Computed values

Compound & Case & Theory & Remark & N-Cu distance at the transition state (a bond that the reaction forms) [Å] & H-Cl distance at the transition state (a bond that the reaction forms) [Å] & H-O distance at the transition state (a bond that the reaction breaks) [Å] & Cl-Cu distance at the transition state (a bond that the reaction breaks, shortest of 3) [Å] & Cl-Cu distance at the transition state (a bond that the reaction breaks, longest of 3) [Å] & Lower bound on the transition state's imaginary frequency [cm-1] \\
\hline
CuCl(110) surface & ligand transfer Cl* + Hdmae → dmae* + HCl (dmae = 2-dimethylaminoethoxide), which hands dmae to a top Cu atom (originally bonded to 3 Cl), surface area of 1.60 nm² per cell & r²SCAN+rVV10 & the saddle may be that of another motion; the whole slab distorted, so it may not be the real surface & 1.99 & 1.30 & 2.48 & 2.36 & 4.52 & 276 \\